Q: What does r2SCAN give for cubic Ni3FeTe4 [#215]?
A: The sizes of spin moments (with spin-orbit coupling, Fe) is 2.92 μB.

Q: What does r2SCAN+U give for triclinic KPu(SO4)2 [#2]?
A: The sizes of spin moments (with spin-orbit coupling, Pu) is 4.37 μB and the net spin moment (with spin-orbit coupling) is 4.85 μB per formula unit.

Task: estimate the r2SCAN result for orthorhombic ThU3S4 [#65].
Answer: sizes of spin moments (with spin-orbit coupling, U) 2.17 μB and net spin moment (with spin-orbit coupling) 2.38 μB per formula unit

Task: estimate the r2SCAN+rVV10 result for VTeS [C2/m].
Answer: sizes of spin moments (with spin-orbit coupling, V) 1.35 μB

Q: What does r2SCAN give for cubic CrMnIrAl [#216]?
A: The sizes of spin moments (with spin-orbit coupling, Cr) is 2.80 μB, the sizes of spin moments (with spin-orbit coupling, Mn) is 3.67 μB, the sizes of spin moments (with spin-orbit coupling, Ir) is 0.25 μB and the net spin moment (with spin-orbit coupling) is 1.00 μB per formula unit.

Q: What does r2SCAN give for tetragonal Ba2CuWO6 [#139]?
A: The sizes of spin moments (with spin-orbit coupling, Cu) is 0.68 μB.

Task: estimate the r2SCAN result for triclinic Yb2Te4SO14 [#2].
Answer: sizes of spin moments (with spin-orbit coupling, Yb) 0.86 μB

Task: estimate the r2SCAN result for tetragonal Cs3WH8 [#121].
Answer: sizes of spin moments (with spin-orbit coupling, W) 0.29 μB

Task: estimate the r2SCAN+rVV10 result for monoclinic CaOsBr6 [#12].
Answer: sizes of spin moments (with spin-orbit coupling, Os) 1.21 μB

Task: estimate the r2SCAN+U result for CrTaF6 [Fm-3m].
Answer: sizes of spin moments (with spin-orbit coupling, Cr) 3.92 μB

Q: What does r2SCAN+rVV10 give for hexagonal Rb2OsO3 [#176]?
A: The sizes of spin moments (with spin-orbit coupling, Os) is 0.68 μB and the sizes of spin moments (with spin-orbit coupling, O) is 0.18 μB.

Task: estimate the r2SCAN+rVV10 result for monoclinic KOsBr6 [#15].
Answer: sizes of spin moments (with spin-orbit coupling, Os) 1.59 μB